When the (100) surface of IrGe [Pnma] (5.6 Å film) is calculated with SOGGA, the work function is 4.9 eV.
We ran LDA on hexagonal Zr2BTe (11-20) [#194] (thickness t = 9.0 Å) and found that its work function is 3.9 eV.
When orthorhombic ZnZr2N (001) [#63] (thickness t = 4.4 Å) is calculated with HISS, the work function is 3.2 eV.
When the (110) surface of Y5Ru4Ni [P4/mmm] (4.8 Å film) is calculated with HISS, the work function is 2.9 eV.
We ran EV93 on trigonal Ni2ScLaSi2 (11-20) [#164] (thickness t = 8.2 Å) and found that its work function is 3.3 eV.
When orthorhombic Ni3Co4 (100) [#71] (thickness t = 4.9 Å) is calculated with PBEsol, the work function is 4.6 eV.
We ran PBEsol+D3(BJ) on an As-for-Se substitution in a sheet of Sn3S4Se2 (dopant: As, 25%) (remark: doubtful) and found that its work function is 6.1 eV.
We ran HSE12 on a (11-20) film of ScCu4P2 (about 8 Å thick (on the ordered crystal's own axes)) (remark: doubtful: this k-mesh is coarse for a metal) and found that its work function is 4.1 eV.
We ran HISS on orthorhombic Cu3AgRu2 (010) [#38] (thickness t = 3.8 Å) and found that its work function is 4.2 eV.
We ran PBEsol on tetragonal Zr3Te (110) [#123] (thickness t = 10.5 Å) and found that its work function is 3.9 eV.
We ran HSEsol on a film, in (110) orientation, of Al5Cu (roughly 9 Å in thickness, a {111} face of the cubic parent, outermost aluminum substituted with magnesium) and found that its work function is 3.8 eV.
When tetragonal Y4SiSe3 (100) [#139] (thickness t = 8.6 Å) is calculated with HSE06, the work function is 2.8 eV.
When rhombohedral SnPd2Sc2 (0001) [#166] (thickness t = 9.8 Å) is calculated with r2SCAN+SOC, the work function is 3.0 eV.
We ran PBEsol on a sheet of HfZrS2Te2 and found that its work function is 5.0 eV.
When hexagonal PtRhLa2P2 (11-20) [#187] (thickness t = 4.1 Å) is calculated with HSE06, the work function is 3.5 eV.
We ran PBEsol on a film, in (11-20) orientation, of Ge4C (parent-cubic {110} orientation, with a thickness of about 7 Å) and found that its work function is 4.6 eV.
When orthorhombic Ni3V (100) [#59] (thickness t = 8.1 Å) is calculated with HSE12, the work function is 4.8 eV.
When rhombohedral BiKTe2 (10-10) [#166] (thickness t = 3.9 Å) is calculated with PBEsol, the work function is 4.2 eV.
When tetragonal Au2Sr4N (100) [#139] (thickness t = 12.6 Å) is calculated with rev-vdW-DF2, the work function is 2.6 eV.
When hexagonal Ni3Rh (0001) [#194] (thickness t = 6.1 Å) is calculated with PBEsol, the work function is 5.2 eV.
We ran r²SCAN on hexagonal Co3FeSc2 (10-10) [#194] (thickness t = 8.4 Å) (remark: doubtful) and found that its work function is 3.3 eV.
We ran PBEsol on the (001) surface of ScAu2Si [Cmcm] (3.5 Å film) and found that its work function is 4.7 eV.
When a (001) film of Pd2AuCu2 (about 9 Å thick ({110} on the underlying tetragonal axes), with Ni for the outermost Pd) is calculated with HSE06 (remark: doubtful), the work function is 4.3 eV.
We ran HSE06 on a film, in (100) orientation, of SnRu2Mg2 (~10 Å thick, indexed on the ordered crystal's axes) (remark: doubtful: the cells may be in different spin or electronic states, so their differences needn't come from the stated change) and found that its work function is 3.8 eV.